DFT results

1. Ta(CH3)3Cl2* → Ta(CH3)2Cl2* + CH3* on the N-terminated ε-TaN(10-11) surface: harmonic transition-state theory on rev-vdW-DF2 (remark: this method missed its lab check on barriers; it probably has a faster way to split; further bonds break past the saddle) base-10 logarithm of the forward reaction rate constant in s⁻¹ at 200 °C 12.2, base-10 logarithm of the forward reaction rate constant in s⁻¹ at 300 °C 12.4, base-10 logarithm of the forward reaction rate constant in s⁻¹ at 400 °C 12.5, log10(k_rev/s⁻¹) at 300 °C, per site at unit coverages 2.0, log10 of the fraction of gas-phase collisions with the surface that lead to reaction at 300 °C 0.0
2. Ir(CO)2* → Ir(CO)* + CO* on Al/Ir-terminated IrAl(110): harmonic transition-state theory on rev-vdW-DF2 (remark: this method missed its lab check on barriers; an earlier saddle may be higher) base-10 logarithm of the forward reaction rate constant in s⁻¹ at 200 °C 6.6, base-10 logarithm of the forward reaction rate constant in s⁻¹ at 300 °C 7.6, base-10 logarithm of the forward reaction rate constant in s⁻¹ at 400 °C 8.3, log10(k_rev/s⁻¹) at 300 °C, per site at unit coverages 8.1
3. fragmentation of surface-bound Al(iPr-amd)(C2H5)2 into Al(C2H5)2 and iPr-amd adsorbates on the (110) face of CoAl (Al/Co-terminated), iPr-amd: N,N'-diisopropylacetamidinate: harmonic transition-state theory on optB88-vdW//rev-vdW-DF2 (remark: the same calculation in rev-vdW-DF2 missed its lab check on barriers) base-10 logarithm of the forward reaction rate constant in s⁻¹ at 200 °C 12.6, base-10 logarithm of the forward reaction rate constant in s⁻¹ at 300 °C 12.7, base-10 logarithm of the forward reaction rate constant in s⁻¹ at 400 °C 12.8, log10(k_rev/s⁻¹) at 300 °C, per site at unit coverages 10.5, log10 of the fraction of gas-phase collisions with the surface that lead to reaction at 300 °C 0.0
4. dissociation of adsorbed CCCHCHCHCHCHO into adsorbed CHCHCHCHCHCC and O on Cu(111): harmonic transition-state theory on optB88-vdW//rev-vdW-DF2 (remark: the same calculation in rev-vdW-DF2 missed its lab check on barriers) base-10 logarithm of the forward reaction rate constant in s⁻¹ at 200 °C -4.0, base-10 logarithm of the forward reaction rate constant in s⁻¹ at 300 °C -0.9, base-10 logarithm of the forward reaction rate constant in s⁻¹ at 400 °C 1.2, log10(k_rev/s⁻¹) at 300 °C, per site at unit coverages 5.5
5. SiBr3I_ads → SiBr3_ads + I_ads on silicon-terminated TaSi2(10-12): harmonic transition-state theory on r2SCAN+rVV10//rev-vdW-DF2 (remark: the same calculation in rev-vdW-DF2 missed its lab check on barriers) base-10 logarithm of the forward reaction rate constant in s⁻¹ at 200 °C 10.0, base-10 logarithm of the forward reaction rate constant in s⁻¹ at 300 °C 10.4, base-10 logarithm of the forward reaction rate constant in s⁻¹ at 400 °C 10.7, log10 of the fraction of gas-phase collisions with the surface that lead to reaction at 300 °C -2.3
6. CH2* → CH* + H* on the Mo/Si-terminated (110) surface of tetragonal MoSi2: harmonic transition-state theory on optB88-vdW//rev-vdW-DF2 (remark: the same calculation in rev-vdW-DF2 missed its lab check on barriers) base-10 logarithm of the forward reaction rate constant in s⁻¹ at 200 °C 11.9, base-10 logarithm of the forward reaction rate constant in s⁻¹ at 300 °C 12.2, base-10 logarithm of the forward reaction rate constant in s⁻¹ at 400 °C 12.3, log10(k_rev/s⁻¹) at 300 °C, per site at unit coverages 6.2
7. dissociation of adsorbed CHOH into adsorbed HCO and H on Ru(0001): harmonic transition-state theory on optB88-vdW//rev-vdW-DF2 (remark: the same calculation in rev-vdW-DF2 missed its lab check on barriers) base-10 logarithm of the forward reaction rate constant in s⁻¹ at 200 °C 7.1, base-10 logarithm of the forward reaction rate constant in s⁻¹ at 300 °C 8.2, base-10 logarithm of the forward reaction rate constant in s⁻¹ at 400 °C 9.0, log10(k_rev/s⁻¹) at 300 °C, per site at unit coverages 1.8
8. the reaction C2H4* + O* → CH2CH* + OH* on Rh(111): harmonic transition-state theory on RPBE//rev-vdW-DF2 base-10 logarithm of the per-site forward rate constant in s⁻¹ at 200 °C and unit coverages -2.5, base-10 logarithm of the per-site forward rate constant in s⁻¹ at 300 °C and unit coverages 0.2, base-10 logarithm of the per-site forward rate constant in s⁻¹ at 400 °C and unit coverages 2.0, log10(k_rev/s⁻¹) at 300 °C, per site at unit coverages 3.6
9. the reaction CH3CH* → CH3* + CH* on Mo(110): harmonic transition-state theory on optB88-vdW//rev-vdW-DF2 (remark: the same calculation in rev-vdW-DF2 missed its lab check on barriers) base-10 logarithm of the forward reaction rate constant in s⁻¹ at 200 °C 3.7, base-10 logarithm of the forward reaction rate constant in s⁻¹ at 300 °C 5.5, base-10 logarithm of the forward reaction rate constant in s⁻¹ at 400 °C 6.7, log10(k_rev/s⁻¹) at 300 °C, per site at unit coverages -2.4
10. CH3(ads) → CH2(ads) + H(ads) on TiN(100) with mixed N/Ti termination: harmonic transition-state theory on r2SCAN+rVV10//rev-vdW-DF2 (remark: the same calculation in rev-vdW-DF2 missed its lab check on barriers; a much lower path may exist) base-10 logarithm of the forward reaction rate constant in s⁻¹ at 200 °C -11.9, base-10 logarithm of the forward reaction rate constant in s⁻¹ at 300 °C -7.7, base-10 logarithm of the forward reaction rate constant in s⁻¹ at 400 °C -4.8, log10(k_rev/s⁻¹) at 300 °C, per site at unit coverages 6.3
11. reaction NH* → H* + N* on Al/Ni-terminated NiAl(110) precovered with 10.7 O per nm², supercell area of 0.94 nm²: harmonic transition-state theory on rev-vdW-DF2 (remark: this method missed its lab check on clean surfaces' barriers; the surface itself rearranges; the layer rearranges into a higher form than its reference, and a lower one may exist) base-10 logarithm of the forward reaction rate constant in s⁻¹ at 200 °C 1.8, base-10 logarithm of the forward reaction rate constant in s⁻¹ at 300 °C 3.8, base-10 logarithm of the forward reaction rate constant in s⁻¹ at 400 °C 5.3
12. reaction MoH2Cp2* + H* → MoH2(Cp)* + CpH* on Mo/N-terminated β-Mo2N(001): harmonic transition-state theory on r2SCAN+rVV10//rev-vdW-DF2 (remark: the same calculation in rev-vdW-DF2 missed its lab check on barriers; the saddle is only one stage's, and another may be higher; DFT didn't follow the whole path) base-10 logarithm of the per-site forward rate constant in s⁻¹ at 200 °C and unit coverages -3.3, base-10 logarithm of the per-site forward rate constant in s⁻¹ at 300 °C and unit coverages -0.4, base-10 logarithm of the per-site forward rate constant in s⁻¹ at 400 °C and unit coverages 1.6, log10(k_rev/s⁻¹) at 300 °C, per site at unit coverages -3.6
13. the reaction MoF* → Mo* + F* on Si-terminated Mo5Si3(110): harmonic transition-state theory on rev-vdW-DF2 (remark: this method missed its lab check on barriers) base-10 logarithm of the forward reaction rate constant in s⁻¹ at 200 °C -2.7, base-10 logarithm of the forward reaction rate constant in s⁻¹ at 300 °C -0.1, base-10 logarithm of the forward reaction rate constant in s⁻¹ at 400 °C 1.8, log10(k_rev/s⁻¹) at 300 °C, per site at unit coverages 7.6
14. reaction Co(Cp)* + O* → Co(cyclo[CCHCHCHCH])* + OH* on Co(0001): harmonic transition-state theory on RPBE//rev-vdW-DF2 base-10 logarithm of the per-site forward rate constant in s⁻¹ at 200 °C and unit coverages -3.3, base-10 logarithm of the per-site forward rate constant in s⁻¹ at 300 °C and unit coverages -0.5, base-10 logarithm of the per-site forward rate constant in s⁻¹ at 400 °C and unit coverages 1.4, log10(k_rev/s⁻¹) at 300 °C, per site at unit coverages 8.9
15. cyclo[C(CH2CH3)(SiH)CHCHCHCH]* → EtCp* + SiH* on Ni/Si-terminated NiSi(111): harmonic transition-state theory on rev-vdW-DF2 (remark: this method missed its lab check on barriers; the surface itself rearranges) base-10 logarithm of the forward reaction rate constant in s⁻¹ at 200 °C 7.6, base-10 logarithm of the forward reaction rate constant in s⁻¹ at 300 °C 8.6, base-10 logarithm of the forward reaction rate constant in s⁻¹ at 400 °C 9.3
16. CHCCHCC_ad → CCCHCC_ad + H_ad on the (010) facet of ScSi terminated by both Sc and Si (axis lengths c < a < b): harmonic transition-state theory on r2SCAN+rVV10//rev-vdW-DF2 (remark: the same calculation in rev-vdW-DF2 missed its lab check on barriers) base-10 logarithm of the forward reaction rate constant in s⁻¹ at 200 °C 3.8, base-10 logarithm of the forward reaction rate constant in s⁻¹ at 300 °C 5.5, base-10 logarithm of the forward reaction rate constant in s⁻¹ at 400 °C 6.6, log10(k_rev/s⁻¹) at 300 °C, per site at unit coverages 5.2
17. conversion of adsorbed Ir(CH2CHCH2) and adsorbed oxygen into adsorbed Ir(CH2CCH2) and adsorbed OH on Ir(111): harmonic transition-state theory on RPBE//rev-vdW-DF2 base-10 logarithm of the per-site forward rate constant in s⁻¹ at 200 °C and unit coverages -10.0, base-10 logarithm of the per-site forward rate constant in s⁻¹ at 300 °C and unit coverages -6.1, base-10 logarithm of the per-site forward rate constant in s⁻¹ at 400 °C and unit coverages -3.3, log10(k_rev/s⁻¹) at 300 °C, per site at unit coverages 3.3
18. decomposition SiCl2CH2CHCH2* → SiClCH2CHCH2* + Cl* over Si-terminated PtSi(011), indexed with b < a < c: harmonic transition-state theory on rev-vdW-DF2 (remark: this method missed its lab check on barriers) base-10 logarithm of the forward reaction rate constant in s⁻¹ at 200 °C 11.7, base-10 logarithm of the forward reaction rate constant in s⁻¹ at 300 °C 11.9, base-10 logarithm of the forward reaction rate constant in s⁻¹ at 400 °C 12.1, log10(k_rev/s⁻¹) at 300 °C, per site at unit coverages 7.5
19. the reaction CH3CHCH* → CH3CCH* + H* on Hf/N-terminated HfN(100): harmonic transition-state theory on optB88-vdW//rev-vdW-DF2 (remark: the same calculation in rev-vdW-DF2 missed its lab check on barriers; the program warned about an electronic state) base-10 logarithm of the forward reaction rate constant in s⁻¹ at 200 °C 3.2, base-10 logarithm of the forward reaction rate constant in s⁻¹ at 300 °C 4.8, base-10 logarithm of the forward reaction rate constant in s⁻¹ at 400 °C 6.0, log10(k_rev/s⁻¹) at 300 °C, per site at unit coverages 5.5
20. CHOH_ads → HCO_ads + H_ads on aluminum-terminated Al3Ta(110): harmonic transition-state theory on optB88-vdW//rev-vdW-DF2 (remark: the same calculation in rev-vdW-DF2 missed its lab check on barriers) base-10 logarithm of the forward reaction rate constant in s⁻¹ at 200 °C 4.8, base-10 logarithm of the forward reaction rate constant in s⁻¹ at 300 °C 6.3, base-10 logarithm of the forward reaction rate constant in s⁻¹ at 400 °C 7.3
21. Rh(PF3)4* → Rh(PF3)3* + PF3* on Al/Rh-terminated RhAl(110): harmonic transition-state theory on rev-vdW-DF2 (remark: this method missed its lab check on barriers; the saddle has no imaginary mode on a rigid slab) base-10 logarithm of the forward reaction rate constant in s⁻¹ at 200 °C 11.0, base-10 logarithm of the forward reaction rate constant in s⁻¹ at 300 °C 11.2, base-10 logarithm of the forward reaction rate constant in s⁻¹ at 400 °C 11.3, log10(k_rev/s⁻¹) at 300 °C, per site at unit coverages -5.5
22. cyclo[CH2CH2CH2CHCH]* → cyclo[CH2CH2CHCHCH]* + H* on Si-terminated C54-TiSi2(111): harmonic transition-state theory on RPBE//rev-vdW-DF2 (remark: the reactant is unbound in this method, so this means little) base-10 logarithm of the forward reaction rate constant in s⁻¹ at 200 °C 4.0, base-10 logarithm of the forward reaction rate constant in s⁻¹ at 300 °C 5.7, base-10 logarithm of the forward reaction rate constant in s⁻¹ at 400 °C 6.9
23. splitting of chemisorbed SiBrCl into adsorbed SiCl and a bromine adatom on Si-terminated WSi2(112) with the tetragonal structure: harmonic transition-state theory on rev-vdW-DF2 (remark: this method missed its lab check on barriers) base-10 logarithm of the forward reaction rate constant in s⁻¹ at 200 °C 10.6, base-10 logarithm of the forward reaction rate constant in s⁻¹ at 300 °C 10.9, base-10 logarithm of the forward reaction rate constant in s⁻¹ at 400 °C 11.2, log10(k_rev/s⁻¹) at 300 °C, per site at unit coverages 8.4
24. conversion of adsorbed CH2CH and adsorbed oxygen into adsorbed C2H2 and adsorbed OH on Ni(111): harmonic transition-state theory on optB88-vdW//rev-vdW-DF2 (remark: the same calculation in rev-vdW-DF2 missed its lab check on barriers) base-10 logarithm of the per-site forward rate constant in s⁻¹ at 200 °C and unit coverages 3.1, base-10 logarithm of the per-site forward rate constant in s⁻¹ at 300 °C and unit coverages 4.9, base-10 logarithm of the per-site forward rate constant in s⁻¹ at 400 °C and unit coverages 6.1, log10(k_rev/s⁻¹) at 300 °C, per site at unit coverages 1.2